DFT-r2SCAN predicts that Li4GeSe4 (Cmcm) has a hole mass (along c) of 1.1 m_e, a hole mass (along b) of 1.3 m_e and a hole mass (along a) of 1.4 m_e.

DFT-r2SCAN gives Ga4Al2O9 (P-3c1, no. 165) a hole mass (in the ab plane) of 2.4 m_e and a hole mass (along c) of 2.3 m_e.

r2SCAN+rVV10 gives C20H20I2N8 (P-1, no. 2) a hole mass (at 30° from a) of 5.8 m_e, a hole mass (at 15° from [10−1]) of 15 m_e and a hole mass (at 16° from the normal to the ac plane) of 28 m_e.

r2SCAN+rVV10 predicts that AgCuRe2O8 (C2/m, no. 12) has a hole mass (along b) of 2.0 m_e.

r2SCAN+rVV10 gives CsAlS3 (Cc, no. 9) a hole mass (normal to the bc plane) of 1.8 m_e, a hole mass (along b) of 1.8 m_e and a hole mass (along c) of 3.0 m_e.

r2SCAN+rVV10 gives HoSCl (Pmmn, no. 59) a hole mass (along b) of 0.22 m_e and a hole mass (along a) of 1.2 m_e.

DFT-r2SCAN gives BaYCuS3 (P21/m, no. 11) a hole mass (along b) of 0.57 m_e and a hole mass (at 8° from [101]) of 12 m_e.

r2SCAN+rVV10 gives AgCl2 (C2/m, no. 12) a hole mass (at 2° from c) of 1.2 m_e, a hole mass (along b) of 1.8 m_e and a hole mass (at 2° from the normal to the bc plane) of 20 m_e.

r2SCAN+rVV10 gives CsBiBe2Cl8 (R-3, no. 148) a hole mass (in the ab plane) of 8.8 m_e and a hole mass (along c) of 5.4 m_e.

r2SCAN+rVV10 predicts that NaGa2I3 (I4/mmm) has a hole mass (in the ab plane) of 0.25 m_e and a hole mass (along c) of 2.7 m_e.

r2SCAN+rVV10 predicts that Pb4CdTe5 (I4/mmm, no. 139) has a hole mass (in the ab plane) of 0.29 m_e and a hole mass (along c) of 0.12 m_e.

r2SCAN+rVV10 gives Ru(CO)3(BF4)2·3H2O (R-3, no. 148) a hole mass (along c) of 19 m_e.